* Mo substituting for Si at the coincidence interface of tetragonal MoSi2(110) with TiN(001), substituting on the most open Si site, one antisite atom per 1.06 nm², matched at 6:12 surface cells, rotated by 1.7°, TiN strained by 2.7% and -3.8%: r²SCAN (remark: not checked against measurements; an idealized interface, with no sites tried inside the TiN) E_seg relative to a substitutional site in bulk MoSi₂ (negative if bound) -3.27 eV